First-principles data

| Crystal | Space group | Case | Method | LDA energy relative to the mixture of competing phases [meV per atom] |
|---|---|---|---|---|
| CdZrF₆ | Fm-3m | compare: mixture | LDA against the same mixture | 78 |
| ZnBe5N4 | P3m1 | compare: mixture | LDA against the same mixture | 57 |
| alpha-Al₄SiC₄ | - | compare: mixture | LDA against the same mixture | 48 |
| marcasite LiO₂ | Pnnm | compare: mixture | LDA against the same mixture | -12 |
| LuCo₂B₆ | Immm | compare: mixture | LDA against the same mixture | 50 |
| SrCa₂Zr₂O₇ | Cmc2₁ | compare: mixture | LDA against the same mixture | 31 |
| Sr(OH)F·H₂O | Pmc2₁ | compare: mixture | LDA against the same mixture | 21 |
| MgHg₂ | I4/mmm | compare: mixture | LDA against the same mixture | -25 |
| MnPO3F | P63mc | compare: mixture | LDA against the same mixture | 9 |
| K2AgF6 | C2/m | compare: mixture | LDA against the same mixture | -75 |
| Sc₄Rh₇Ge₆ | Im-3m | compare: mixture | LDA against the same mixture | -61 |
| NiBi₃ | Pnma | compare: mixture | LDA against the same mixture | -17 |
| Sr₂Ac₆O₁₁ | R-3m | compare: mixture | LDA against the same mixture | 45 |
| tetragonal LiBO₂ | - | compare: mixture | LDA against the same mixture | -80 |
| Ti3Pt3ZnSb2 | P3m1 | compare: mixture | LDA against the same mixture | 47 |
| CaAl2O4 | P21/m | compare: mixture | LDA against the same mixture | -65 |
| rhombohedral KAsF₆ | - | compare: mixture | LDA against the same mixture | -253 |
| Na₂Si₃O₇ | C2/c | compare: mixture | LDA against the same mixture | 9 |
| YB₁₂ | Fm-3m | compare: mixture | LDA against the same mixture | -18 |
| Ti₃O₅ | C2/m | compare: mixture | LDA against the same mixture | 0.0 |
| LiBPO₄F | P2₁ | compare: mixture | LDA against the same mixture | 34 |
| AgHgAsTe₃ | Cc | compare: mixture | LDA against the same mixture | 34 |
| Rb₂MoSe₄ | Pnma | compare: mixture | LDA against the same mixture | 58 |
| Cr5As3 | Pnma | compare: mixture | LDA against the same mixture | 94 |
| CaFe2O4 | Fd-3m | compare: mixture | LDA against the same mixture | 95 |
| SrCuAs | P6₃/mmc | compare: mixture | LDA against the same mixture | -95 |
| CaBeSi | P63/mmc | compare: mixture | LDA against the same mixture | 50 |
| Y₃Pd₄Si₄ | Immm | compare: mixture | LDA against the same mixture | 22 |
| NaLi(N3)2 | C2/m | compare: mixture | LDA against the same mixture | 11 |
| V₂B₂C | R-3m | compare: mixture | LDA against the same mixture | 69 |
| Pb₂Fe(CN)₆ | P-3 | compare: mixture | LDA against the same mixture | 257 |
| CsLi₂Ba₂MgF₉ | P6₃/mmc | compare: mixture | LDA against the same mixture | 23 |